Calculated properties

tetragonal MgAg₂SiS₄ (I4̄2m) | optB88-vdW (remark: doubtful: it includes the strain energy of another functional's geometry) | energy difference ΔE with respect to the I4̄ ordered configuration: 22.55 meV/atom
orthorhombic CdIn₂Te₄ (cadmium indium telluride) (Fmm2) | PBE | energy difference ΔE with respect to the I4̄ ordered configuration: 3.275 meV/atom
orthorhombic Hg₂GeSe₄ (Fmm2) | LDA | energy difference ΔE with respect to the I4̄ ordered configuration: 25.58 meV/atom
tetragonal Au₂ZnSnSe₄ (I4̄2m) | PBEsol | energy difference ΔE with respect to the I4̄ ordered configuration: 15.11 meV/atom
In2GaAlN4 (Fmm2) | GFN1-xTB (tight binding) | energy difference ΔE with respect to the I4̄ ordered configuration: 17.12 meV/atom
orthorhombic ZnGa₂Te₄ (zinc gallium telluride) (Ama2) | PBEsol (remark: doubtful: it includes the strain energy of another functional's geometry) | energy difference ΔE with respect to the I4̄ ordered configuration: 13.98 meV/atom
Ag2CdGeSe4 (Aem2) | PBEsol0 (remark: doubtful: it includes the strain energy of another functional's geometry) | energy difference ΔE with respect to the I4̄ ordered configuration: 8.345 meV/atom
tetragonal LaBiScAlO₆ (P4₂/m) | PBE (remark: doubtful: it includes the strain energy of another functional's geometry) | energy difference ΔE with respect to the I4̄ ordered configuration: 0.182 meV/atom
tetragonal ScInAl₂N₄ (I4̄2m) | PBE | energy difference ΔE with respect to the I4̄ ordered configuration: 32.48 meV/atom
orthorhombic ZnGa₂Se₄ (zinc gallium selenide) (Aem2) | optB86b-vdW (remark: doubtful: it includes the strain energy of another functional's geometry) | energy difference ΔE with respect to the I4̄ ordered configuration: 10.96 meV/atom
ZnGa2S4 (I-42m) | PET-OMAD-S (machine-learned potential) | energy difference ΔE with respect to the I4̄ ordered configuration: 6.101 meV/atom
tetragonal CaPbHfTiO₆ (P4̄2c) | PBEsol+U | energy difference ΔE with respect to the I4̄ ordered configuration: 7.749 meV/atom
ZnIn2Se4 (Fmm2) | PBEsol | energy difference ΔE with respect to the I4̄ ordered configuration: 1.534 meV/atom
Be2SnSiN4 (I-42m) | SevenNet-0+D3(BJ) (machine-learned potential) | energy difference ΔE with respect to the I4̄ ordered configuration: -20.09 meV/atom